Formula; System; Functional; Remark; Result
BrF₃ adsorbed on the hydroxylated (0001) surface of α-Al₂O₃, with 15.3 bridging OH groups per nm²; coverage 0.73 per nm², intact; ωB97M-V//r²SCAN+rVV10; not checked against measurements; adsorption energy (negative if bound) -1.21 eV
(3-aminopropyl)triethoxysilane adsorbed on amorphous Si3N4 with 4.3 NH2 and 4.3 NH per nm²; coverage 0.43 per nm², intact; HSE06-D3//r²SCAN+rVV10; "not checked against measurements; one small patch, and a learned potential made the glass; the surface is metastable, as it has a lower form; a bond of the surface opens"; adsorption energy (negative if bound) -1.22 eV
PhSH adsorbed on TiN(111), with a full layer of O in the places of the next N; coverage 1.08 per nm², intact; r²SCAN+rVV10; "not checked against measurements; an idealized termination"; adsorption energy (negative if bound) -0.68 eV
amorphous SiO₂ with 4.1 F per nm², with adsorbed WF₆; coverage 0.69 per nm², intact; ωB97M-V//r²SCAN+rVV10; "not checked against measurements; one small patch, and a learned potential made the glass; the surface is metastable, as it has a lower form"; adsorption energy (negative if bound) -0.49 eV
Si(CH3)3(OC(CH3)(CHC(CH3)(O))) adsorbed on Ni(111); -; RPBE//rev-vdW-DF2; the same calculation in rev-vdW-DF2 missed its lab check; "adsorption energy E_ads (negative = bound) 0.66 eV; E_f (vs. CH₄(g), H₂O(g), SiH₄(g), H₂(g)) 7.73 eV"
trifluoroacetylacetone (enol) adsorbed on Ir(111), with a quarter layer of O in fcc hollows (2×2); coverage 0.98 per nm², intact; rev-vdW-DF2; "not checked against measurements; a bond of the surface opens"; adsorption energy (negative if bound) -1.57 eV
Mo((CH3)3CN)2(N(CH3)2)2 adsorbed on Mo(110) precovered with 14.3 Zn per nm²; 1.75 nm² cell; optB88-vdW//rev-vdW-DF2; the same calculation in rev-vdW-DF2 missed its lab check on clean surfaces; adsorption energy E_ads (negative = bound) -1.43 eV
AlCl3 adsorbed on bare monoclinic HfO2(001); coverage 0.95 per nm², intact; RPA+rSE@PBEsol//r²SCAN+rVV10; "not checked against measurements; counts from the monomer, though the vapour can be largely dimers; the surface is metastable, as it has a lower form; at best metastable, as a reacted form is lower in r2SCAN+rVV10"; adsorption energy (negative if bound) -3.60 eV
SiCl₃OCH(CH₂N(CH₃)₂)(CH₃) adsorbate on Si-terminated NiSi₂(111); -; optB88-vdW//rev-vdW-DF2; the same calculation in rev-vdW-DF2 missed its lab check; "adsorption energy E_ads (negative = bound) -1.27 eV; formation energy (against CH4(g), NH3(g), H2O(g), SiH4(g), HCl(g) and H2(g)) -0.30 eV"
1,3-dimethylimidazol-2-ylidene adsorbed on 4H-SiC(0001), with one OH on each top Si atom; coverage 1.02 per nm², intact; RPBE-D3//r²SCAN+rVV10; "not checked against measurements; an idealized termination; at best metastable, as a reacted form is lower in r2SCAN+rVV10"; adsorption energy (negative if bound) -0.65 eV
NMe3 adsorbed on bare Co(0001); coverage 1.19 per nm², intact; r²SCAN+rVV10; this method missed its lab check; adsorption energy (negative if bound) -1.20 eV
AlH3(N(CH3)3) adsorbed on Al/Ni-terminated NiAl(110) precovered with 22.4 Ni per nm²; 0.94 nm² cell; rev-vdW-DF2; "this method missed its lab check on clean surfaces; a bond is so stretched that an adsorbate may be little more than its pieces; an adsorbed state may be short-lived; it may split as it lands"; "adsorption energy E_ads (negative = bound) -3.10 eV; change in adsorption energy relative to the clean surface (positive = weaker binding) -1.16 eV"
SiH₃N(CH₃)₂ on Co/Si-terminated CoSi(100); -; RPBE//rev-vdW-DF2; "the same calculation in rev-vdW-DF2 missed its lab check; some starts fell apart, so it may be short-lived"; "adsorption energy E_ads (negative = bound) -0.81 eV; E_f (vs. CH₄(g), NH₃(g), SiH₄(g), H₂(g)) 1.32 eV"
Ti(NMe2)4 adsorbed on bare anatase TiO2(101); coverage 0.52 per nm², intact; HSE06-D3//r²SCAN+rVV10; "not checked against measurements; partly dissociated, with a bond stretched by over 18%; at best metastable, as a reacted form is lower in r2SCAN+rVV10"; adsorption energy (negative if bound) -2.25 eV
Sn(tBu)(NMe2)3 adsorbed on bare Cu(111); coverage 0.67 per nm², intact; vdW-DF2; "the same calculation in r2SCAN+rVV10 missed its lab check; partly dissociated, with a bond stretched by over 18%; at best metastable, as a reacted form is lower in r2SCAN+rVV10"; adsorption energy (negative if bound) -0.98 eV
SiMe3(NHSiMe3) adsorbed on Si(100)-(2×1), with one NH2 and one H on each dimer, and every NH2 on the same side of the row; coverage 0.85 per nm², intact; r²SCAN+rVV10; not checked against measurements; adsorption energy (negative if bound) -0.64 eV